First-principles data

Within r2SCAN+rVV10, the CaIrSn2(041) surface in Cmcm, orthorhombic is found to have an E_surf of 1.06 J m-2.
the Sc5Pt2Sb(114) surface in I4/mcm, tetragonal was studied in r²SCAN, where its E_surf equals 1.20 J m-2.
The (3-2-12) surface of Ti4Co3 in R-3 was studied in r²SCAN, where its E_surf equals 2.12 J m-2.
Within r2SCAN+U, the ZnNi3B4O10(10-2) surface in P1, triclinic is found to have an E_surf of 0.58 J m-2.
The (110) surface of Li4BiFeTe2O12 in P1 was studied in r²SCAN (remark: may be polar), where its E_surf equals 1.01 J m-2.
the Zr4N5(201) surface in C2/m, monoclinic was studied in r²SCAN, where its E_surf equals 1.29 J m-2.
Within r2SCAN+rVV10, the (001) surface of γ-MgH2 in Pbcn is found to have an E_surf of 0.78 J m-2.
The (0001) surface of BiGeTe3 in R-3 was studied in r2SCAN+D4, where its E_surf equals 0.12 J m-2.
Within r2SCAN+rVV10, the Na3HgBi(110) surface in P21/m, monoclinic is found to have an E_surf of 0.44 J m-2.
the Co2O3(100) surface in Pbcn, orthorhombic (non-spin-polarized) was studied in r²SCAN, where its E_surf equals 1.61 J m-2.
The (001) surface of Ba3InAs3 in Pnma was studied in r2SCAN+rVV10, where its E_surf equals 0.52 J m-2.
Within r²SCAN, the HfTaRe(103) surface in Imma, orthorhombic is found to have an E_surf of 3.02 J m-2.
the InAl7N8(001) surface in Cm, monoclinic was studied in r²SCAN, where its E_surf equals 2.10 J m-2.
the Bi10Te3(0001) surface in R-3m, rhombohedral was studied in r²SCAN, where its E_surf equals 0.10 J m-2.
Within r²SCAN, the double perovskite Ca2ScNbO6(010) surface is found to have an E_surf of 1.33 J m-2.
The (001) surface of CsGdSiS4 in P212121 was studied in r²SCAN, where its E_surf equals 0.16 J m-2.